Computed values

MgSiS3 (space group C2/c) by WC → calculated minimum direct band gap 2.045 eV
Cu₅AgSe (space group P4/mmm) by SevenNet-0 (machine-learned potential) → cell volume per atom 14.6 Å³ per atom
Fe₂CoPd₃Ni₂ (space group R3m), at 6 gigapascals by PBEsol → net spin moment 1.18 μB per atom
Ta₄CdC₂As (space group P6̄m2) by r2SCAN → volumetric mass density 12.97 g cm⁻³, avg. NN distance rNN 2.353 Å, unit cell dimension a 3.251 Å, cell length c 13.08 Å, average distance from the Ta site to its 3 nearest neighbors 2.199 Å
Ti2Co8NiGa (space group P3m1) by MACE-MPA-0 (machine-learned potential) (remark: without LO-TO splitting) → maximum zone-center phonon frequency (no LO-TO splitting) 361 cm⁻¹
Heusler MnFe₂Si, under biaxial strain of -2% in the (001) plane by LDA → density of electronic states g(E) within roughly 0.2 eV on either side of the Fermi level 0.870 states/eV per atom, average Fermi velocity 1.446 10⁵ m/s, spin polarization near the Fermi level 92.12 %, maximum site-projected spin moment 2.243 μB, spin-orbit-induced magnetic anisotropy energy (positive for an easy axis) 0.003 meV per atom, magnetocrystalline anisotropy energy density (positive for an easy axis) 0.051 MJ/m³
Sc₅PSe₄ (space group I4/m), at 2 gigapascals by PBEsol → density of electronic states g(E) within roughly 0.2 eV on either side of the Fermi level 0.496 states/eV per atom
Pb2CdS3 (space group I4/mmm), +1.5% biaxial strain in the (110) plane by HSE06 → unit cell dimension a 4.192 Å, cell length c 17.54 Å, volumetric mass density 6.714 g cm⁻³, avg. NN distance rNN 2.665 Å, shortest S–X distance (X in the first shell) 2.584 Å, d_max from S to its first coordination shell 3.439 Å
ruthenium, under biaxial strain of +0.8% in the (0001) plane by GFN1-xTB (tight binding) (remark: without LO-TO splitting) → maximum zone-center phonon frequency (no LO-TO splitting) 198 cm⁻¹
ytterbium(II) iodide (space group Pnnm), +3.6% shear deformation between [001] and [100] by HSE06 (remark: doubtful: two programs disagree under PBEsol; 4f levels left out) → calculated Eg 4.64 eV
In₂Ga₄AlP₇ (space group R3m) by HSE06 → cell volume per atom 21.9 Å³ per atom
tetragonal SrTiO3 (space group I4/mcm), -2% biaxial strain in the (001) plane by PBEsol → total energy per atom referenced to zero strain 10.41 meV per atom, direction-averaged in-plane stress σip (positive for tension) -6.937 GPa
Rh2Cu2Zn (space group R-3m) by optB88-vdW (remark: doubtful: it includes the strain energy of another functional's geometry) → E_f 0.01 eV per atom
hafnium oxide (space group Pmn2₁), +2.25% shear deformation between [100] and [010] by HSE06 → calculated minimum direct band gap 5.811 eV, total energy per atom referenced to zero strain 1.618 meV per atom, τ 2.061 GPa; vs lab value: unstrained HfO2 (phase not stated): smallest direct gap 5.9 eV
tetragonal bismuth oxyiodide (space group P4/nmm) by rVV10 → calculated minimum direct band gap 1.646 eV; vs lab value: smallest direct gap 1.94 eV (298 K, optical absorption)
ReNi₄ (space group I4/m) by r2SCAN+rVV10 → cell volume per atom 11.1 Å³ per atom